First-principles data

GaAl₂BN₄ [No. 1] | DFT (PBE) (remark: doubtful: the cells may differ in a second way, such as a distortion that only some of them made, so their differences needn't come from the stated change) | mean electron effective mass 0.45 electron masses